Calculated properties

[r2SCAN+rVV10 shifted to the HSE06 gap] monoclinic sodium actinium plutonium telluride Na2AcPuTe4 (space group P2/m, #10): principal refractive index at 589 nm (axis close to the bc-plane normal) = 2.56, refractive index at 589 nm at 6° to the c axis = 2.81, refractive index at 589 nm for light polarized along b = 2.82
[DFT-r2SCAN] ScMgZr2O (space group P4/mmm): shortest Sc–O distance = 2.19 Å, shortest Zr–O distance = 2.27 Å, shortest Mg–Zr distance = 3.15 Å
[DFT-r2SCAN] tetragonal francium silver fluoride Fr2AgF8 (space group I4/mmm, #139): m_n* parallel to the (001) plane = 24 m_e
[r2SCAN+rVV10] orthorhombic calcium yttrium selenide Ca3YSe4 (space group Cmmm, #65): σ_abs/V for a small spherical nanoparticle in water at λ = 400–700 nm = 2.2 μm²/μm³, σ_abs/V for a small spherical nanoparticle in water at λ = 700–1350 nm = 24 μm²/μm³
[r2SCAN+rVV10] Ba6As2NBr3 (space group C2/m): density-of-states mass of conduction electrons = 1.1 m_e, conduction band effective density of states N_c at 300 K = 2.8e+19 per cm³, E_CB2 − E_CB1 = 0.31 eV, hole effective mass = 4.8 m_e, density-of-states mass m_d* for holes = 6.5 m_e, valence band effective density of states N_v at 300 K = 4.2e+20 per cm³
[DFT-r2SCAN] tetragonal strontium magnesium gold silicide SrMgAu2Si (space group I-4m2, #119): σ_abs/V for a small spherical nanoparticle in water at λ = 400–700 nm = 19 μm²/μm³, σ_abs/V for a small spherical nanoparticle in water at λ = 700–1350 nm = 6.2 μm²/μm³
[r2SCAN+U+rVV10] K3SrMn2Cl9 (space group P-3m1): cell volume per atom = 28 Å3/atom
[DFT-r2SCAN] cubic Sc12Fe6Sn intermetallic (space group Im-3, #204): average Bader charge of Sc = 1.20 e, average Bader charge of Fe = -1.92 e, average Bader charge of Sn = -2.54 e